First-principles data

At the MACE-MPA-0 (machine-learned potential) level, monoclinic titanium orthosilicate (P2, no. 3) (+1% (010) biaxial strain) shows an E$_{strain}$ of 0.652 meV per atom and a ⟨σ$_∥$⟩ (tension positive) of 0.655 GPa.
According to DFT-PBEsol, 4H-carborundum (ε_[11-20] = -2%, uniaxial) has an average lateral strain of 0.304 %.
At the DFT (LDA) level, monoclinic AlGa$_3$Sb$_4$ (Cm, no. 8) shows an E$_f$ of -0.11 eV/atom.
At the DFT-HSE06 level, orthorhombic SnHfO$_4$ (Cmmm, no. 65) shows a theoretical E$_{gap}$ of 3.78 eV.
According to PET-OMat-S (machine-learned potential), rhombohedral HfZr$_3$C$_3$N (R3m, no. 160) (+0.8% (11-20) biaxial strain) has a cell volume per atom of 12.9 A^3/atom.
At the TPSS level, hexagonal V$_2$STe$_2$ (P-6m2, no. 187) (ferromagnetically ordered) shows a N(E) within ~0.4 eV of E$_F$ of 0.569 states/eV per atom, a spin polarization ratio near the Fermi energy of -22.49 % and a maximum local spin moment of 1.110 μ_B.
At the rev-vdW-DF2 level, tetragonal TaVSe$_5$ (I4mm, no. 107) (under 2 GPa pressure) shows a theoretical E$_{gap}$ of 0.00 eV.
According to mBJ, monoclinic GeSiO$_4$ (Cc, no. 9) (with the lattice vectors of SnSiO$_4$) (remark: doubtful) has a hole effective mass m$_h$* harmonically averaged over directions of 4.726 mₑ.
According to DFT-PBEsol, monoclinic YLuTa$_2$O$_8$ (P2, no. 3) (under 3 GPa pressure) has a cell volume per atom of 11.6 A^3/atom.
At the PBE+D3(BJ) level, trigonal In$_3$GaSe$_4$ (P3m1, no. 156) (+2% (0001) biaxial strain) shows a cell volume per atom of 29.0 A^3/atom.
According to DFT-PBEsol, cubic dilithium tungstate (Fd-3m, no. 227) ((001) biaxial strain, ε$_∥$ = +2.4%, ε$_⊥$ = 0) (remark: without LO-TO splitting) has a maximum zone-center phonon frequency (no LO-TO splitting) of 912 cm⁻¹.
According to PET-OMat-S (machine-learned potential), cubic V$_4$C$_3$N (Pm-3m, no. 221) (remark: without LO-TO splitting) has a maximum zone-center phonon frequency (no LO-TO splitting) of 655 cm⁻¹.
At the PBE+rVV10L level, CdI2-type stannic selenide shows a theoretical E$_{gap}$ of 0.46 eV. Experiment gives it a band gap of 1.0 eV (n-type).
According to PET-OMAD-S+D3(BJ) (machine-learned potential), monoclinic Sc$_2$Au$_2$O$_3$Se$_3$ (C2, no. 5) (uniaxial ε_[100] = +1%, ε$_⊥$ = 0) has an E$_{strain}$ of 1.184 meV per atom and a σ$_{uniaxial}$ (tensile > 0) of 2.208 GPa.
According to B3LYP, InGaAl2N4 (P3m1) has a theoretical E$_{gap}$ of 2.63 eV.
According to PBE+D3(BJ), monoclinic Al$_3$B$_5$As$_8$ (Pm, no. 6) (under 3 GPa pressure) has a unit cell dimension a of 6.104 Å, a cell length b of 3.253 Å, a c of 12.65 Å, a calculated density of 4.882 g/cm³, an average nearest-neighbor distance of 2.060 Å and a minimum first-shell coordination distance d$_{min}$ of As of 1.996 Å.